Calculations on the reactant complex of the gas-phase reaction Si(CH3)2(N(CH3)2)2 + HOSiH2OSiH2OH → Si(CH3)2(N(CH3)2)(OSiH2OSiH2OH) + HN(CH3)2 (singlet; second reactant: a molecular model of a pair of neighbouring silanols; surface modeled: silica) with PBE0-D3(BJ)//ωB97X-D3(BJ) (remark: not checked against measurements) yield a ΔH_298 with respect to the isolated reactants of -64.7 kJ mol⁻¹.
Calculations on gaseous As(NH2)⁺ (cation of: amidoarsenic) with ωB97M-V//ωB97X-D3(BJ) yield a spin multiplicity of the lowest electronic state of 2.
With LAK on r2SCAN geometries, we obtain for SiGe (space group F-43m) doped with 7.3×10²⁰ cm⁻³ Al occupying 3.12% of the Ge sublattice (ordered alloy supercell, periodic charge-neutral doping, pristine r2SCAN lattice constants, SOC not included) (remark: the same calculation in HSE06 missed its lab check) a rigid-band optical mass of the undoped host at the same hole density of 0.334 m_e and an unscreened plasma energy of the undoped host in the rigid-band approximation at the same hole concentration of 1.74 eV.
Calculations on an O atom (in C4CrO4; bonded to C; one of 2 alike) of reacted Cr(CO)6 (split into C4CrO4 (on Ru) and 2 × CO (on Ru)) on bare Ru(0001) slab (coverage = 0.99/nm2) with r2SCAN ΔSCF on r2SCAN+rVV10 geometries (remark: its lab check passed, but had no case like this; other products may be lower; a charge-transfer final state, so the main line may lie higher) yield a BE(O 1s) relative to the Fermi edge with single-line experimental calibration of 531.78 eV.